First-principles data

titanium (P6_3/mmc), Li substituting for Ti at the I2 intrinsic stacking fault on (0001) by r2SCAN (remark: this method probably overstates the magnetism) => magnetic moment of the lithium atom on the lattice site closest to the fault 0.01 μ_B